Simulation summary

## Au5Zn4Si in P4/mmm
PET-OMat-S (machine-learned potential) results
remark: without LO-TO splitting
ω_max(Γ): 188 cm-1

## triclinic C6H8Ga2O4 in P-1
TM results
electron effective mass: 0.69 mₑ

## cubic TlHgF3 in Pm-3m
DFT-r2SCAN results
remark: doubtful
reciprocal of the direction-averaged inverse hole effective mass: 0.837 mₑ

## monoclinic NaP3 in C2/m
r2SCANh results
photon energy at which the absorption coefficient reaches 10 μm⁻¹: 1.062 eV
reflectance R at λ = 589 nm: 53.12 %
refractive index n (λ = 589 nm): 3.954
k at 589 nm: 3.032
refractive index n (λ = 193 nm): 1.395
k at 193 nm: 1.156

## trigonal Rh3Zn2As in P-3m1
DFT-HSE06 results
theoretical band gap: 0.00 eV

## rhombohedral Cu6Al in R-3
PET-OMat-S (machine-learned potential) results
V/N: 12.2 Å³ per atom

## cubic neon in Im-3m, 1.5 GPa
PET-OMAD-S+D3(BJ) (machine-learned potential) results
V/N: 13.8 Å³ per atom

## tetragonal Nb2IrGe2 in P4/mbm
MACE-MPA-0 (machine-learned potential) results
elastic modulus C44: 96.87 GPa
Poisson's ratio (Hill): 0.335
polycrystalline P-wave velocity: 5.037 km/s
polycrystalline shear wave velocity: 2.511 km/s
Θ_D (elastic): 332.1 K

## CsGeSb in P63mc
DFT-PBEsol results
remark: without LO-TO splitting
ω_max(Γ): 207 cm-1

## ScInGaTiO6 in R3
PET-OMat-S (machine-learned potential) results
remark: without LO-TO splitting
ω_max(Γ): 561 cm-1

## trigonal Sr2TeI2 in P-3m1
rev-vdW-DF2 results
elastic modulus C13: 10.47 GPa
elastic modulus C33: 20.57 GPa
elastic modulus C44: 7.48 GPa
median energy of optical excitations: 5.771 eV
Poisson's ratio (Hill): 0.274

## NbO2 in Fmm2
PBEsol+DMFT results
max. long-lived d moment (PM state): 0.196 μB
largest unscreened (instantaneous) d-shell local moment: 1.477 μB
quasiparticle mass enhancement 1/Z: 1.170

## tetragonal Y4Ag3Zn in P4/mmm
mTASK results
theoretical band gap: 0.00 eV

## orthorhombic ZrSSe in Pmn2_1
r2SCAN+rVV10 results
reciprocal of the direction-averaged inverse hole effective mass: 0.338 mₑ

## trigonal Li2ThN2 in P-3m1
DFT-r2SCAN results
theoretical band gap: 2.61 eV

## orthorhombic Cs3Na6SbAs2O12 in I222, shear strain of +4.5% between the [010] and [001] directions
DFT-r2SCAN results
electron effective mass: 0.53 mₑ

## CaAg2GeS4 in I-42m, -1% uniaxial strain along [001]
PET-MAD-S 1.6 (machine-learned potential) results
V/N: 21.6 Å³ per atom

## hexagonal Ru6Ge2Si in P-62m
AM05 results
density of states within about 0.2 eV of the Fermi energy: 1.242 states/eV per atom

## tetragonal Ba2WCuO6 in I4/mmm, +1% equibiaxial strain in (001)
DFT-r2SCAN results
net magnetization: 0.10 μ_B/atom

## trigonal Ni2AgAl3 in P3m1
DFT-HSE06 results
theoretical band gap: 0.00 eV

## HfFe2Pd9 in P4/mmm
PET-OMat-S (machine-learned potential) results
elastic modulus C44: 99.68 GPa
Poisson's ratio (Hill): 0.310
polycrystalline P-wave velocity: 4.785 km/s
polycrystalline shear wave velocity: 2.511 km/s
Θ_D (elastic): 337.8 K

## orthorhombic TiCuNi3Al in Amm2
EAM (force field) results
remark: doubtful: it relaxed to a cell whose proportions differ from the given one's by over 8%; without LO-TO splitting
ω_max(Γ): 310 cm-1

## orthorhombic Be8HfSc3 in Fmmm
PET-MAD-S 1.6 (machine-learned potential) results
compression modulus: 87 GPa

## SiSe2 in P-3m1
rVV10 results
remark: doubtful: the gap is so narrow that the bands may be inverted
electron effective mass: 0.30 mₑ

## orthorhombic TiVO4 in Pmmm
DFT-r2SCAN results
remark: doubtful: it includes the strain energy of another functional's geometry
enthalpy of formation: -2.99 eV per atom

## CrNi3S4 in P-43m
WC results
density of states within about 0.2 eV of the Fermi energy: 1.093 states/eV per atom

## trigonal Cd3Hg2ZnS6 in P3m1
DFT-PBEsol results
elastic modulus C13: 47.00 GPa
elastic modulus C33: 106.3 GPa
elastic modulus C44: 15.64 GPa
Poisson's ratio (Hill): 0.370
polycrystalline P-wave velocity: 3.886 km/s
polycrystalline shear wave velocity: 1.766 km/s

## tetragonal SrAg4Ge3 in P4/mmm
DFT-HSE06 results
compression modulus: 69 GPa

## orthorhombic HMgOF in Pmn2_1
DFT-HSE06 results
theoretical direct band gap: 7.010 eV

## tetragonal RhIn3 in P4_2/mnm, 4 GPa
TASK results
density of states within about 0.4 eV of the Fermi energy: 0.246 states/eV per atom

## tetragonal calcium zirconium oxide in P4/mbm
mBJ results
remark: doubtful
reciprocal of the direction-averaged inverse hole effective mass: 1.557 mₑ

## anatase titania in I4_1/amd, uniaxial strain ε = -1% along [100]
HSE06+BSE results
median energy of optical excitations: 5.911 eV